According to r2SCAN+rVV10, a slab model of the monoclinic HfO2 (110) surface (P21/c, free-standing, 4 cation layers) (nothing adsorbed on either face) (remark: this method missed its lab check) has a change from the bulk in the spacing between cation layers 1 and 2 (counted from the surface, mean of both faces) of -21.4 % and a change from the bulk in the spacing between cation layers 2 and 3 (counted from the surface, mean of both faces) of 14.4 %. At the r2SCAN+rVV10 level, a slab model of the monoclinic ZrO2 (111) surface (P21/c, free-standing, 2 cation layers) (4 O removed per 49 Å² of each surface, with 2 F added in place of each) (remark: not checked against measurements) shows a change from the bulk in the spacing between cation layers 1 and 2 (counted from the surface, mean of both faces) of 0.4 %. According to r2SCAN+rVV10, a freestanding Hf0.5Zr0.5O2 membrane with (110) faces and 8 cation layers, derived from the tetragonal P42/nmc polymorph (orientation given in the axes of a 3.6 × 3.6 × 5.2 Å cell, Hf planes alternating with Zr planes, both faces clean) (remark: this method missed its lab check; it may have no barrier to the lower form; only metastable) has a change from the bulk in the spacing between cation layers 1 and 2 (counted from the surface, mean of both faces) of 5.0 %, a change from the bulk in the spacing between cation layers 2 and 3 (counted from the surface, mean of both faces) of 1.9 %, a change from the bulk in the spacing between cation layers 3 and 4 (counted from the surface, mean of both faces) of 1.4 % and a change from the bulk in the spacing between cation layers 4 and 5 (counted from the surface, mean of both faces) of 0.6 %.